First-principles data

When a Co atom (in C11H10Co2O5; bonded to 5 C and Co) of the adsorbed product of the step CCTBA → CO* + C11H10Co2O5* (CCTBA dissociates at its Co-C bond) on clean (-111) face of HfO2 in the monoclinic phase (surface coverage 0.76 nm⁻²) is calculated with PBEsol ΔSCF on r²SCAN+rVV10 geometries (remark: not checked against measurements; the product may have lower forms; less sure for a transition metal in a compound), the core-level Co 2p3/2 binding-energy shift (relative to Co bonded to 5 C and Co in gaseous CCTBA) is -0.70 eV.
We ran HSE06 on Co on Ti's site in anatase TiO2 (I41/amd) (charge 0, spin 1/2, about C2v symmetry, nucleus: Ti with 6 O at 1.92 to 2.00 Å, 3.03 Å from the atom with the most spin, mean of 2 alike) (remark: hardly checked against measurements for such a metal; a lower, rearranged state exists) and found that its isotropic hyperfine parameter a for ⁴⁷Ti is -2.89 MHz and its A_dip(⁴⁷Ti) (A∥ = A_iso + 2A_dip) is -0.35 MHz.
When water attack on B(OH)2–OSi(OH)3 with B–O bond rupture in the aqueous phase (molecular model of borosilicate glass) (1 extra explicit H2O, pure water, associative mechanism) is calculated with ωB97M-V/SMD//B3LYP-D4 (remark: this method missed its lab check), the contribution of the gas-phase electronic energy to Δ‡G at T = 25 °C is 36.5 kJ/mol, the solvation part of ΔG_act (continuum model, T = 25 °C) is 0.4 kJ/mol, the vibrational zero-point term in the activation Gibbs energy at T = 25 °C is 3.0 kJ/mol, the thermal enthalpy term in the activation free energy at 25 °C is -6.3 kJ/mol and the −TΔS‡ at 25 °C is 49.4 kJ/mol.
We ran DD-PBE0 on HSE06 geometries on the Au(C) defect in diamond (carbon) (-2 charge state, S = 1/2, symmetry close to Cs) and found that its total gold spin population is 0.26 electrons and its total carbon spin population is 0.74 electrons.